The reaction O-H* + Hf(NMe2)4 → O-Hf(NMe2)3* + HNMe2 (Hf(NMe2)4 = tetrakis(dimethylamido)hafnium) at a full inhibitor layer of butanoic acid (bound by nPrCOOH + OH* → C4H7O2* + H2O; 5.0 per nm²), less one molecule per cell, on amorphous HfO$_2$ with 6.7×10¹⁴ OH/cm² (slab cell with a surface area of 1.19 nm²) was studied in r2SCAN+rVV10 (remark: not checked against measurements; a surface atom is drawn up, over an unknown barrier; one patch of a glass that a learned potential made), where its reaction energy before product desorption, relative to the separated reactants equals -0.76 eV and its overall reaction energy, separated reactants to separated products equals -0.22 eV.